DFT results

Formula  Symmetry  Theory  BR (300 K, r2SCAN) [GPa]
LiAl3  P63/mmc  r2SCAN, Reuss's bound at 300 K  60.7
Bi₂O₈Se₂  C2/c, No. 15  r2SCAN+rVV10, Reuss's bound at 300 K  41.8